Calculated properties

In the lab, MgGa2O4 (spinel, Fd-3m) shows a refractive index of 1.869 (single crystal, at 800 nm, ellipsometry). At the HSE06+BSE level, MgGa2O4 [R3m] shows a n(589 nm) with excitonic effects of 1.938.
At the G0W0+BSE level, InGa2AlO6 [R-3] shows a n(589 nm) with excitonic effects of 1.954.
According to HSE06+BSE, BaSrCl4 [P4/mmm] has a n(589 nm) with excitonic effects of 1.866.
Experimentally, MgSe (halite type, Fm-3m) has a refractive index of 2.48 (at 589 nm). At the HSE06+BSE level, B3 MgSe shows a n(589 nm) with excitonic effects of 2.436.